Simulation summary

Compound  Case  Method  Remark  ¹H a_iso [MHz]  ¹H hyperfine coupling tensor principal component (smallest in magnitude) [MHz]  Intermediate-magnitude principal value of the ¹H hyperfine tensor [MHz]  Largest-magnitude principal value of the ¹H hyperfine tensor [MHz]
amorphous InGaZnO4 (cooled at 3 K/ps)  H atom (neighbours In at 1.81 Å (which has 5 O), Zn at 1.81 Å (4 O); nearest O at 2.63 and 2.86 Å) at an O vacancy holding one H (charge 0; as H on metal; the missing O was bonded to 1 In, 1 Ga and 1 Zn; nearest metals Zn at 1.7 Å, In at 2.0 Å, Ga at 2.4 Å, Ga at 3.4 Å and Ga at 3.6 Å)  LAK on r2SCAN geometries  not checked against measurements; a learned potential made the glass; this form is never the stable one in HSE06  5.9  4.8  5.3  7.5